Simulation summary

| Formula | Theory | Remark | E_bind at the most favourable binding site, free-atom reference, positive when bound [eV] | Transition-state energy for penetration relative to the free atom [eV] | Energy at the most stable site relative to an adatom on the pristine sheet [eV] | Transition-state energy for passing through the sheet, relative to an adatom on the pristine sheet [eV] |
|---|---|---|---|---|---|---|
| one Ni atom on free-standing monolayer 1H-MoSe2 with one Se vacancy in the upper face | RPBE on r2SCAN+rVV10 geometries | the same calculation in r2SCAN+rVV10 missed its lab check | 3.63 | -0.82 | -1.37 | 1.44 |
| Ta single atom on free-standing 1L 1H-MoS₂ with three S column vacancies about one ring | RPBE on r2SCAN+rVV10 geometries | the same calculation in r2SCAN+rVV10 missed its lab check | 7.29 | -5.03 | -4.98 | -2.72 |